DFT results

r²SCAN+rVV10 run on Cs3MoS3 (cesium molybdenum sulfide) [C2/m, monoclinic] finished: effective mass of electrons at an angle of 4° to the crystallographic c axis = 2.0 m0, conduction-band effective mass along b = 2.2 m0, m_e* (4° from a*) = 3.4 m0